clean Ru(0001) surface, tetrakis(dimethylamido)hafnium adsorbed on a full inhibitor layer of (dimethylamino)dimethyl(octyl)silane (bound by SiMe2(nOct)(NMe2) → SiC12H28N* + ½ H2; 1.9 per nm²), less one molecule per cell,, A = 1.57 nm² per cell / optB88-vdW//r2SCAN+rVV10 (remark: not checked against measurements; a better pose may have been missed; the reference layer relaxed to a lower form) / E$_{ads}$ of the molecule (negative = bound): -1.28 eV
clean Cu(111) surface, (1-ethyl-1,4-cyclohexadiene)(ethylbenzene)ruthenium adsorbed on a full inhibitor layer of acetic acid (bound by AcOH → C2H3O2* + ½ H2; 6.7 per nm²), less one molecule per cell,, A = 1.48 nm² per cell / r2SCAN+rVV10 (remark: not checked against measurements) / E$_{ads}$ of the molecule (negative = bound): -0.75 eV
rutile SnO$_2$(110) bearing 4.7 on-top (terminal) OH and 4.7 bridging OH per square nanometre, MoO2Cl2 adsorbed, A = 1.29 nm² per cell / rev-vdW-DF2//r2SCAN+rVV10 (remark: not checked against measurements; sensitive to the slab's thickness) / E$_{ads}$ of the molecule (negative = bound): -0.68 eV
a-HfO$_2$ with a surface OH coverage of 6.7 per nm², (cyclopentadienyl)indium adsorbed on a full inhibitor layer of (dimethylamino)trimethylsilane (bound by SiMe3(NMe2) + H* → SiC3H9* + C2H7N; 2.5 per nm²), A = 1.19 nm² per cell / optB88-vdW//r2SCAN+rVV10 (remark: not checked against measurements; one patch of a glass that a learned potential made) / E$_{ads}$ of the molecule (negative = bound): -0.81 eV
hydroxylated SiO$_2$(101) in the α-cristobalite phase with 4.9 single (Q³) silanol sites per nm², tricarbonyl(trimethylenemethane)ruthenium adsorbed on a full inhibitor layer of (dimethylamino)trimethylsilane (bound by SiMe3(NMe2) + H* → SiC3H9* + C2H7N; 2.5 per nm²), less one molecule per cell,, A = 1.63 nm² per cell / ωB97M-V//r2SCAN+rVV10 (remark: not checked against measurements) / E$_{ads}$ of the molecule (negative = bound): -0.80 eV
non-crystalline Si$_3$N$_4$ with 4.3 surface NH$_2$ and 4.3 surface NH per square nanometer, HfCl4 adsorbed on a full inhibitor layer of octylphosphonic acid (bound by OctPO3H2 + NH2* → PC8H18O3* + NH3; 4.3 per nm²), less one molecule per cell,, A = 1.16 nm² per cell / ωB97M-V//r2SCAN+rVV10 (remark: not checked against measurements; one patch of a glass that a learned potential made; the reference layer relaxed to a lower form; the slab has a lower form) / E$_{ads}$ of the molecule (negative = bound): -0.42 eV
Si$_{0.5}$Ge$_{0.5}$(100)-(2×1) slab with one H adsorbed on each atom of the surface dimers, MoF6 adsorbed, A = 1.22 nm² per cell / optB88-vdW//r2SCAN+rVV10 (remark: not checked against measurements; an electron probably moves on adsorption; one random arrangement of the alloy) / E$_{ads}$ of the molecule (negative = bound): -0.76 eV
bare TiN(100), trimethylindium adsorbed on a full inhibitor layer of aniline (bound by aniline → C6H6N* + ½ H2; 4.5 per nm²), less one molecule per cell,, 1.78 nm² cell / r2SCAN+rVV10 (remark: not checked against measurements) / E$_{ads}$ of the molecule (negative = bound): -1.02 eV
Cu2O(100) with 5.6 bridging OH per nm² (a model of copper's native oxide), carrying the product of O-H* + Ru(dmpd)2 → O-Ru(dmpd)* + Hdmpd, H2 adsorbed, A = 1.43 nm² per cell / rev-vdW-DF2//r2SCAN+rVV10 (remark: not checked against measurements; a bond of the adsorbed molecule is much longer than in the gas; the precursor's own reaction is doubtful; the reference surface relaxed to a lower form) / E$_{ads}$ of the molecule (negative = bound): -0.09 eV
clean W(110) surface, tetrakis(dimethylamido)hafnium adsorbed on a full inhibitor layer of (dimethylamino)dimethyl(3,3,3-trifluoropropyl)silane (bound by SiMe2(C2H4CF3)(NMe2) → SiC6H13NF3* + CH3*; 1.3 per nm²), A = 1.48 nm² per cell / optB88-vdW//r2SCAN+rVV10 (remark: not checked against measurements; the inhibitors move aside, over an unknown barrier) / E$_{ads}$ of the molecule (negative = bound): -1.38 eV
hydroxylated m-ZrO$_2$(-111) slab carrying 4.5 bridging OH per nm², tetrakis(dimethylamido)zirconium adsorbed on a full inhibitor layer of acetylacetone (enol) (bound by Hacac + OH* → C5H7O2* + H2O; 3.0 per nm²), less one molecule per cell,, A = 1.33 nm² per cell / ωB97M-V//r2SCAN+rVV10 (remark: not checked against measurements; the reference layer relaxed to a lower form) / E$_{ads}$ of the molecule (negative = bound): -1.20 eV
AlN(0001), with NH2 on three in four of the top Al atoms and NH3 on the rest, carrying the product of N-H* + RuCp2 → N-Ru(C5H5)* + CpH, H2 adsorbed, A = 1.00 nm² per cell / rev-vdW-DF2//r2SCAN+rVV10 (remark: not checked against measurements; the polar slab has an unscreened field; the reference surface relaxed to a lower form) / E$_{ads}$ of the molecule (negative = bound): -0.07 eV